{"compound": "reaction Mn(CF3)(CO)4(g) + e⁻ → Mn(CO)4⁺(g) + CF3(g) + 2e⁻", "method": "r²SCAN-D4//ωB97X-D3(BJ)", "remark": "not checked against measurements; a ground state's spin is unsure", "thermochemical threshold energy at 0 K [eV]": 10.51}